CH3CH(CH2)CH3 adsorbed on Al-terminated γ-TiAl(110), slab cell with a surface area of 1.37 nm²
functional: r2SCAN+rVV10//rev-vdW-DF2
remark: not checked against measurements; the slab's lower magnetic state isn't used
average formation energy per adsorbate at a coverage of 0.7 nm⁻², relative to gas-phase CH4 and H2: 2.74 eV

the reaction HCOOH* → COOH* + H* on Mo(110) precovered with 6.2 O per nm², 1.12 nm² cell
functional: optB88-vdW//rev-vdW-DF2
remark: the same calculation in rev-vdW-DF2 missed its lab check on clean surfaces' barriers; the barrier may be too high, as the path starts above the reactants' lowest state; the layer rearranges into a higher form than its reference, and a lower one may exist
E_a,rev (from separately adsorbed products): 0.88 eV
coverage-induced shift of the transition-state energy from its clean-surface value, both relative to the gas phase: 0.48 eV

Os–Pb pair (neutral atoms, isolated), zero of energy at infinitely separated atoms, lowest electronic state obtained
functional: scalar-relativistic PBE0
remark: not checked against measurements; lacks spin-orbit coupling, which matters here
interatomic potential at 1.2 Å: 150.4 eV
interatomic potential at 1.3 Å: 97.89 eV
interatomic potential at 1.4 Å: 63.75 eV
interatomic potential at 1.5 Å: 41.48 eV
interatomic potential at 1.6 Å: 26.88 eV
interatomic potential at 1.8 Å: 9.598 eV

Na-Cd-Sn compound Na2CdSn [P63/mmc], after r2SCAN structural relaxation
functional: PBEsol + Boltzmann transport with a constant mean free path
remark: not checked against measurements; its Fermi surface is small, so slight doping could change this greatly
orbital contribution to the transverse MR ratio (3-axis avg., B·λ = 100 T·nm): 4.9 %
orbital contribution to the transverse MR ratio (3-axis avg., B·λ = 1000 T·nm): 120 %
orbital LMR at B × MFP = 100 T nm (mean of three axes): 0.22 %
orbital LMR at B × MFP = 1000 T nm (mean of three axes): 3.3 %

Mg–Zn pair (neutral atoms, isolated), zero of energy at infinitely separated atoms, lowest electronic state obtained
functional: scalar-relativistic Hartree-Fock
remark: not checked against measurements
interatomic potential at 0.2 Å: 6885.3 eV
interatomic potential at 0.25 Å: 4390.0 eV
interatomic potential at 0.3 Å: 2869.9 eV
interatomic potential at 0.35 Å: 1942.4 eV
interatomic potential at 0.4 Å: 1359.1 eV
interatomic potential at 0.45 Å: 975.9 eV

gas-phase EI fragmentation GeCl3(NSi2H6) + e⁻ → [GeCl2(NSi2H6)]⁺ + Cl + 2e⁻
functional: B2GP-PLYP-D3(BJ)//ωB97X-D3(BJ)
remark: not checked against measurements
reaction threshold energy from thermochemistry at 0 K: 11.35 eV

methylated amorphous SiO2 with 2.8 Si-CH3/nm² and 1.4 OH/nm² (model of SiOCH), reaction O-H* + AlEt3 → O-AlEt2* + C2H6 (AlEt3 = triethylaluminium), in-plane cell area 1.45 nm²
functional: r2SCAN+rVV10
remark: this method missed its lab check on barriers; one patch of a glass that a learned potential made; the slab may have a lower form
activation barrier from the adsorbed state: 0.31 eV
energy of the transition state with respect to the separated reactants: -0.79 eV

reaction NiH(tmeda)Cl* + H* → Ni(tmeda)Cl* + H2* on Al/Ni-terminated NiAl(110), tmeda: tetramethylethylenediamine
functional: r2SCAN+rVV10//rev-vdW-DF2
remark: this method puts whole depositions too far uphill
ΔE_r (each adsorbed species calculated separately): 0.96 eV